First-principles data

Calculations on the (11-20) surface of SnSi2Ge3 (P3m1) (4.0 Å film, hydrogen-capped) with DFT (r2SCAN) yield a valence band maximum below the vacuum level of 5.12 eV.